Computed values

α-cristobalite SiO2(101) with 4.9 Si-H per nm², surface Si atom (bonded to H and 3 O; level with the surface's top heavy atom; one of 4 alike) by r2SCAN on r2SCAN+rVV10 geometries => net Bader charge of the silicon atom in the ground state 3.10 e, Bader atomic charge q(Si) in the core-hole final state, hole charge counted 3.06 e
bare Si(100), with buckled dimers (p(2×2)), surface Si atom (bonded to H and 3 Si; 0.2 Å below the adsorbate-free surface's top heavy atom) beside reacted SiH4 (split into SiH3 (on Si) and H (on Si)), coverage 0.85 per nm² by r2SCAN on r2SCAN+rVV10 geometries (remark: other products may be lower) => net Bader charge of the silicon atom in the ground state 0.64 e, Bader atomic charge q(Si) in the core-hole final state, hole charge counted -0.65 e
clean β-Si3N4(0001) slab, surface Si atom (bonded to 3 N, and to C of the adsorbate; 0.2 Å below the adsorbate-free surface's top heavy atom) beside intact adsorbed RuCp2, adsorbed at a surface density of 0.67 × 10¹⁴ per cm² by r2SCAN on r2SCAN+rVV10 geometries (remark: the surface is metastable, as it has a lower form; partly dissociated, with a bond stretched by over 18%) => net Bader charge of the silicon atom in the ground state 2.97 e, Bader atomic charge q(Si) in the core-hole final state, hole charge counted 2.62 e
4H-carborundum, complex formed by an interstitial N atom and an interstitial N atom (N_i–N_i), 4H polytype, charge 0, on the C site with 4 Si at 1.89 Å, atom: Si with 2 N at 1.65 to 1.70 Å and 2 C at 1.79 to 1.82 Å, 1.7 Å from the defect by r²SCAN => net Bader charge on Si in the ground state 2.92 e, change in Si Bader charge relative to the perfect crystal 0.19 e
clean RuAl(110) surface, Si atom (bonded to 3 H and N) of intact adsorbed SiH3(NMe2), adsorbed at a surface density of 1.00 × 10¹⁴ per cm² by r2SCAN on r2SCAN+rVV10 geometries (remark: at best metastable, as a reacted form is lower) => net Bader charge of the silicon atom in the ground state 2.70 e, Bader atomic charge q(Si) in the core-hole final state, hole charge counted 1.83 e, number of electrons gained by the adsorbate on core-hole formation from Bader analysis, which overestimates the charge transfer 0.47